First-principles data

- clean (100) surface of TiN, surface Ti atom (bonded to 5 N, and to O of the adsorbate; 0.2 Å above the adsorbate-free surface's top heavy atom) beside intact adsorbed MeCHO, coverage 0.86 per nm²: RPBE ΔSCF on r2SCAN+rVV10 geometries (remark: its lab check passed, but had no case like this) Ti 2p3/2 binding energy shift relative to the substrate peak 0.66 eV
- clean C54 TiSi2(001) surface, surface Ti atom (bonded to 7 Si, and to Ga of the adsorbate; level with the adsorbate-free surface's top heavy atom) beside reacted GaEt3 (split into C4H10Ga (on Si and Ti) and C2H5 (on Si and Ti)), coverage 0.64 per nm²: PBEsol ΔSCF on r2SCAN+rVV10 geometries (remark: its lab check passed, but had no case like this; the thin slab distorts; the surface is metastable, as it has a lower form; other products may be lower) Ti 2p3/2 binding energy shift relative to the substrate peak 0.57 eV